* molybdenum–ruthenium neutral-atom pair in isolation, ΔE = E_pair − ΣE_atom, lowest electronic state identified: scalar-relativistic MP2 (remark: not checked against measurements; less sure, as one determinant describes the pair poorly; far from CCSD(T), as second order isn't enough) interaction energy at a separation of 1.4 Å 15.43 eV, interaction energy at a separation of 1.5 Å 5.094 eV, interaction energy at a separation of 1.6 Å -0.761 eV, interaction energy at a separation of 1.8 Å -5.950 eV
* an isolated pair of neutral Si and Sc atoms, lowest electronic state found, relative to the separate atoms: scalar-relativistic Hartree-Fock (remark: not checked against measurements) interaction energy at a separation of 0.45 Å 915.1 eV, interaction energy at a separation of 0.5 Å 681.1 eV, interaction energy at a separation of 0.6 Å 408.6 eV, interaction energy at a separation of 0.7 Å 267.9 eV, interaction energy at a separation of 0.8 Å 182.2 eV, interaction energy at a separation of 0.9 Å 121.4 eV
* an isolated pair of neutral H and Cd atoms, lowest electronic state found, relative to the separate atoms: scalar-relativistic LDA (remark: not checked against measurements) interaction energy at a separation of 0.05 Å 9011.8 eV, interaction energy at a separation of 0.07 Å 5628.6 eV, interaction energy at a separation of 0.1 Å 3274.2 eV, interaction energy at a separation of 0.125 Å 2262.2 eV, interaction energy at a separation of 0.15 Å 1643.8 eV, interaction energy at a separation of 0.2 Å 971.6 eV
* an isolated pair of neutral P and Cl atoms, lowest electronic state found, relative to the separate atoms: scalar-relativistic MP2 (remark: not checked against measurements) interaction energy at a separation of 1.6 Å 0.032 eV, interaction energy at a separation of 1.8 Å -2.632 eV
* antimony–bismuth neutral-atom pair in isolation, ΔE = E_pair − ΣE_atom, lowest electronic state identified: scalar-relativistic Hartree-Fock (remark: not checked against measurements; lacks spin-orbit coupling, which matters here) interaction energy at a separation of 2 Å 5.896 eV, interaction energy at a separation of 2.2 Å 2.065 eV, interaction energy at a separation of 2.4 Å 0.384 eV
* boron–iridium neutral-atom pair in isolation, ΔE = E_pair − ΣE_atom, lowest electronic state identified: scalar-relativistic ωB97M-V (remark: not checked against measurements) interaction energy at a separation of 0.2 Å 6119.2 eV, interaction energy at a separation of 0.25 Å 3744.4 eV, interaction energy at a separation of 0.3 Å 2452.1 eV, interaction energy at a separation of 0.35 Å 1662.4 eV, interaction energy at a separation of 0.4 Å 1154.3 eV, interaction energy at a separation of 0.45 Å 821.6 eV
* magnesium–tellurium neutral-atom pair in isolation, ΔE = E_pair − ΣE_atom, lowest electronic state identified: scalar-relativistic r²SCAN (remark: not checked against measurements) interaction energy at a separation of 1.2 Å 46.50 eV, interaction energy at a separation of 1.3 Å 31.80 eV, interaction energy at a separation of 1.4 Å 21.87 eV, interaction energy at a separation of 1.5 Å 14.88 eV, interaction energy at a separation of 1.6 Å 9.826 eV, interaction energy at a separation of 1.8 Å 3.447 eV
* krypton–bismuth neutral-atom pair in isolation, ΔE = E_pair − ΣE_atom, lowest electronic state identified: scalar-relativistic PBE0 (remark: not checked against measurements) interaction energy at a separation of 0.8 Å 700.7 eV, interaction energy at a separation of 0.9 Å 437.0 eV, interaction energy at a separation of 1 Å 280.1 eV
* indium–gold neutral-atom pair in isolation, ΔE = E_pair − ΣE_atom, lowest electronic state identified: scalar-relativistic Hartree-Fock (remark: not checked against measurements) interaction energy at a separation of 0.9 Å 502.9 eV, interaction energy at a separation of 1 Å 321.9 eV, interaction energy at a separation of 1.1 Å 209.2 eV, interaction energy at a separation of 1.2 Å 137.7 eV, interaction energy at a separation of 1.3 Å 91.23 eV, interaction energy at a separation of 1.4 Å 59.69 eV
* carbon–neon neutral-atom pair in isolation, ΔE = E_pair − ΣE_atom, lowest electronic state identified: scalar-relativistic PBE0 (remark: not checked against measurements) interaction energy at a separation of 2.2 Å 0.083 eV, interaction energy at a separation of 2.4 Å 0.026 eV
* an isolated pair of neutral Li and Au atoms, lowest electronic state found, relative to the separate atoms: scalar-relativistic Hartree-Fock (remark: not checked against measurements) interaction energy at a separation of 0.125 Å 9758.6 eV, interaction energy at a separation of 0.15 Å 6926.1 eV, interaction energy at a separation of 0.2 Å 3829.3 eV, interaction energy at a separation of 0.25 Å 2349.0 eV, interaction energy at a separation of 0.3 Å 1548.8 eV, interaction energy at a separation of 0.35 Å 1063.2 eV
* osmium–gold neutral-atom pair in isolation, ΔE = E_pair − ΣE_atom, lowest electronic state identified: scalar-relativistic MP2 (remark: not checked against measurements; lacks spin-orbit coupling, which matters here; less sure, as one determinant describes the pair poorly) interaction energy at a separation of 2 Å 1.099 eV
* rhodium–palladium neutral-atom pair in isolation, ΔE = E_pair − ΣE_atom, lowest electronic state identified: scalar-relativistic CCSD(T) (remark: not checked against measurements) interaction energy at a separation of 0.4 Å 5650.4 eV, interaction energy at a separation of 0.6 Å 1694.3 eV, interaction energy at a separation of 0.7 Å 977.5 eV, interaction energy at a separation of 0.8 Å 560.9 eV, interaction energy at a separation of 0.9 Å 330.8 eV, interaction energy at a separation of 1 Å 201.2 eV
* chlorine–platinum neutral-atom pair in isolation, ΔE = E_pair − ΣE_atom, lowest electronic state identified: scalar-relativistic LDA (remark: not checked against measurements) interaction energy at a separation of 0.7 Å 596.4 eV, interaction energy at a separation of 0.8 Å 356.0 eV, interaction energy at a separation of 0.9 Å 213.8 eV
* boron–vanadium neutral-atom pair in isolation, ΔE = E_pair − ΣE_atom, lowest electronic state identified: scalar-relativistic ωB97M-V (remark: not checked against measurements) interaction energy at a separation of 0.35 Å 733.6 eV, interaction energy at a separation of 0.4 Å 525.6 eV, interaction energy at a separation of 0.45 Å 389.3 eV, interaction energy at a separation of 0.5 Å 294.4 eV, interaction energy at a separation of 0.6 Å 169.6 eV, interaction energy at a separation of 0.7 Å 95.66 eV
* nickel–tellurium neutral-atom pair in isolation, ΔE = E_pair − ΣE_atom, lowest electronic state identified: scalar-relativistic r²SCAN (remark: not checked against measurements) interaction energy at a separation of 0.7 Å 670.8 eV, interaction energy at a separation of 0.8 Å 410.8 eV, interaction energy at a separation of 0.9 Å 255.4 eV, interaction energy at a separation of 1 Å 156.4 eV, interaction energy at a separation of 1.1 Å 96.00 eV, interaction energy at a separation of 1.2 Å 59.94 eV
* zinc–mercury neutral-atom pair in isolation, ΔE = E_pair − ΣE_atom, lowest electronic state identified: scalar-relativistic MP2 (remark: not checked against measurements) interaction energy at a separation of 2.4 Å 0.438 eV, interaction energy at a separation of 2.6 Å 0.145 eV, interaction energy at a separation of 2.8 Å 0.015 eV
* lithium–lutetium neutral-atom pair in isolation, ΔE = E_pair − ΣE_atom, lowest electronic state identified: scalar-relativistic Hartree-Fock (remark: not checked against measurements) interaction energy at a separation of 0.4 Å 671.0 eV, interaction energy at a separation of 0.45 Å 481.9 eV, interaction energy at a separation of 0.5 Å 352.6 eV, interaction energy at a separation of 0.6 Å 200.2 eV, interaction energy at a separation of 0.7 Å 122.5 eV, interaction energy at a separation of 0.8 Å 79.02 eV
* helium–nitrogen neutral-atom pair in isolation, ΔE = E_pair − ΣE_atom, lowest electronic state identified: scalar-relativistic LDA (remark: not checked against measurements) interaction energy at a separation of 0.6 Å 20.65 eV, interaction energy at a separation of 0.7 Å 11.20 eV, interaction energy at a separation of 0.8 Å 6.674 eV, interaction energy at a separation of 0.9 Å 4.512 eV, interaction energy at a separation of 1 Å 3.476 eV, interaction energy at a separation of 1.1 Å 2.978 eV
* an isolated pair of neutral Ti and Hg atoms, lowest electronic state found, relative to the separate atoms: scalar-relativistic MP2 (remark: not checked against measurements) interaction energy at a separation of 1 Å 171.0 eV, interaction energy at a separation of 1.1 Å 111.0 eV, interaction energy at a separation of 1.2 Å 73.24 eV, interaction energy at a separation of 1.3 Å 49.16 eV, interaction energy at a separation of 1.4 Å 33.65 eV, interaction energy at a separation of 1.5 Å 23.06 eV
* titanium–gold neutral-atom pair in isolation, ΔE = E_pair − ΣE_atom, lowest electronic state identified: scalar-relativistic ωB97M-V (remark: not checked against measurements) interaction energy at a separation of 1.3 Å 39.95 eV, interaction energy at a separation of 1.4 Å 25.54 eV, interaction energy at a separation of 1.5 Å 16.19 eV, interaction energy at a separation of 1.6 Å 9.997 eV, interaction energy at a separation of 1.8 Å 3.207 eV, interaction energy at a separation of 2 Å -0.049 eV
* carbon–iron neutral-atom pair in isolation, ΔE = E_pair − ΣE_atom, lowest electronic state identified: scalar-relativistic ωB97M-V (remark: not checked against measurements) interaction energy at a separation of 0.35 Å 898.8 eV, interaction energy at a separation of 0.4 Å 643.5 eV, interaction energy at a separation of 0.45 Å 468.6 eV, interaction energy at a separation of 0.5 Å 341.3 eV, interaction energy at a separation of 0.6 Å 180.1 eV, interaction energy at a separation of 0.7 Å 94.55 eV
* antimony–lanthanum neutral-atom pair in isolation, ΔE = E_pair − ΣE_atom, lowest electronic state identified: scalar-relativistic r²SCAN (remark: not checked against measurements; r2SCAN's free La atom has a configuration that isn't the lowest in CCSD(T)) interaction energy at a separation of 2 Å 5.482 eV, interaction energy at a separation of 2.2 Å 0.460 eV, interaction energy at a separation of 2.4 Å -1.964 eV, interaction energy at a separation of 2.6 Å -2.836 eV
* isolated W⁰–W⁰ atom pair, ΔE = E_pair − ΣE_atom, lowest electronic state identified: scalar-relativistic r²SCAN (remark: not checked against measurements) interaction energy at a separation of 1 Å 263.2 eV
* chromium–zinc neutral-atom pair in isolation, ΔE = E_pair − ΣE_atom, lowest electronic state identified: scalar-relativistic Hartree-Fock (remark: not checked against measurements) interaction energy at a separation of 2 Å 2.426 eV, interaction energy at a separation of 2.2 Å 1.251 eV, interaction energy at a separation of 2.4 Å 0.642 eV
* sodium–iridium neutral-atom pair in isolation, ΔE = E_pair − ΣE_atom, lowest electronic state identified: scalar-relativistic MP2 (remark: not checked against measurements; lacks spin-orbit coupling, which matters here) interaction energy at a separation of 1.5 Å 9.768 eV, interaction energy at a separation of 1.6 Å 6.555 eV, interaction energy at a separation of 1.8 Å 2.060 eV, interaction energy at a separation of 2 Å -0.122 eV, interaction energy at a separation of 2.2 Å -1.216 eV
* an isolated pair of neutral Mg and Os atoms, lowest electronic state found, relative to the separate atoms: scalar-relativistic Hartree-Fock (remark: not checked against measurements) interaction energy at a separation of 0.25 Å 8635.8 eV, interaction energy at a separation of 0.3 Å 5494.9 eV, interaction energy at a separation of 0.35 Å 3678.8 eV, interaction energy at a separation of 0.4 Å 2564.8 eV, interaction energy at a separation of 0.45 Å 1835.5 eV, interaction energy at a separation of 0.5 Å 1331.6 eV
* fluorine–vanadium neutral-atom pair in isolation, ΔE = E_pair − ΣE_atom, lowest electronic state identified: scalar-relativistic CCSD(T) (remark: not checked against measurements) interaction energy at a separation of 0.45 Å 650.0 eV, interaction energy at a separation of 0.5 Å 467.5 eV, interaction energy at a separation of 0.6 Å 244.6 eV, interaction energy at a separation of 0.7 Å 134.6 eV, interaction energy at a separation of 0.8 Å 78.08 eV, interaction energy at a separation of 0.9 Å 46.25 eV
* an isolated pair of neutral Mn and Ru atoms, lowest electronic state found, relative to the separate atoms: scalar-relativistic r²SCAN (remark: not checked against measurements) interaction energy at a separation of 0.25 Å 11166.7 eV, interaction energy at a separation of 0.3 Å 7236.8 eV, interaction energy at a separation of 0.35 Å 4843.9 eV, interaction energy at a separation of 0.4 Å 3376.7 eV, interaction energy at a separation of 0.45 Å 2414.9 eV, interaction energy at a separation of 0.5 Å 1769.8 eV
* an isolated pair of neutral Cr and Ni atoms, lowest electronic state found, relative to the separate atoms: scalar-relativistic Hartree-Fock (remark: not checked against measurements) interaction energy at a separation of 0.25 Å 7348.2 eV, interaction energy at a separation of 0.3 Å 4728.3 eV, interaction energy at a separation of 0.35 Å 3215.0 eV, interaction energy at a separation of 0.4 Å 2284.8 eV, interaction energy at a separation of 0.45 Å 1607.9 eV, interaction energy at a separation of 0.5 Å 1120.3 eV
* aluminum–lead neutral-atom pair in isolation, ΔE = E_pair − ΣE_atom, lowest electronic state identified: scalar-relativistic PBE0 (remark: not checked against measurements) interaction energy at a separation of 0.25 Å 9992.0 eV, interaction energy at a separation of 0.3 Å 6424.7 eV, interaction energy at a separation of 0.35 Å 4342.6 eV, interaction energy at a separation of 0.4 Å 3039.0 eV, interaction energy at a separation of 0.45 Å 2172.5 eV, interaction energy at a separation of 0.5 Å 1582.4 eV
* potassium–palladium neutral-atom pair in isolation, ΔE = E_pair − ΣE_atom, lowest electronic state identified: scalar-relativistic CCSD(T) (remark: not checked against measurements) interaction energy at a separation of 2.2 Å -0.572 eV